Q: What does LAK on r²SCAN geometries give for an O atom (bonded to 3 In and 1 Zn; 3.17 Å from the defect) at interstitial H (charge +1; as a hydroxyl; nearest metals Ga at 2.5 Å, Ga at 2.6 Å, Ga at 2.7 Å, In at 2.8 Å and Zn at 2.8 Å) in amorphous InGaZnO4 (cooled at 270 K/ps) (remark: such values missed their lab check; a learned potential made the glass)?
A: The C_Q (e²qQ/h) of ¹⁷O is -3.27 MHz.